Crystal & Case & Theory & Remark & ⁶⁷Zn C_Q [MHz] \\
\hline
amorphous InGaZnO4 of low density (5.53 g/cm³) & Zn atom (bonded to 4 O at 1.94 to 2.02 Å) (the higher in coupling of 2 such), defect-free, quenched sample 7 & LAK on r²SCAN geometries & such values missed their lab check; a learned potential made the glass & 23.2 \\